Simulation summary

Formula	System	Method	Remark	Average nitrogen–aluminum distance for the bonds that attach the adsorbate to the surface [Å]	Mean qB of the largest adsorbed fragment of each molecule [e]	Supercell dipole moment change from the uninhibited surface, positive when the positive end points to the vacuum [e Å]
amorphous Al2O3 with 7.2 OH per 100 Å² of surface	full inhibitor layer of 1,2,4-triazole (bound by triazole + OH* → C2H2N3* + H2O), inhibitor coverage 2.7 nm⁻² (molecules), 1.11 nm² cell	r2SCAN+rVV10	another form might fill its gaps; one patch of a glass that a learned potential made; sensitive to the site; some protons have moved; the slab has a lower form	1.97	-0.58	-0.35